Compound	System	Functional	Remark	Surface stress along the 5.09 Å cell edge (tensile positive) [N/m]	Surface stress f⊥ (perpendicular to the 5.09 Å cell edge, positive for tension) [N/m]	Magnitude of the surface shear stress along the 5.09 Å cell edge [N/m]
a free-standing (001) film of 6 cation layers cut from monoclinic (P21/c) HfO2	bare	r²SCAN+rVV10	not checked against measurements	3.13	4.37	5.72